r²SCAN+rVV10//rev-vdW-DF2 run on NH3* dissociation to NH2* and H* on the Mo(110) surface at a Cp precoverage of 1.7 nm⁻², cell cross-section 1.75 nm^2 (remark: the same calculation in rev-vdW-DF2 missed its lab check on clean surfaces' barriers; any barrier to entering the layer is left out) finished: apparent activation energy relative to the gas-phase reactant = -0.23 eV